Computed values

We ran r2SCAN meta-GGA on CrVO4-type indium phosphate and found that its calculated minimum direct band gap is 3.56 eV. We ran HSE06 hybrid DFT on trigonal Cs2K4WO6 (space group P-3m1, trigonal) and found that its calculated minimum direct band gap is 3.41 eV. When Tl3SbS3 (space group R3m) is calculated with HSE06 hybrid DFT, the calculated minimum direct band gap is 2.10 eV. Experiment gives CaTiO3 (orthorhombic perovskite, Pnma) a smallest direct gap of 3.5 eV (Gamma-Gamma, approximate). We ran HSE06 hybrid DFT on tetragonal CaTiO3 (calcium titanate) (space group P4/mbm, tetragonal) and found that its calculated minimum direct band gap is 3.68 eV. When hexagonal Ba2(NO3)(OH)3 (space group P-62m, hexagonal) is calculated with r2SCAN meta-GGA, the calculated minimum direct band gap is 3.24 eV. We ran HSE06 hybrid DFT on Sr2UN3Cl (space group P63/mmc) and found that its calculated minimum direct band gap is 2.09 eV. When cubic Tl2HfF6 (space group Fm-3m, cubic) is calculated with HSE06 hybrid DFT, the calculated minimum direct band gap is 6.03 eV. We ran HSE06 hybrid DFT on RbVMoO6 (space group P1) and found that its calculated minimum direct band gap is 3.71 eV and its crystal density is 3.98 g/cc.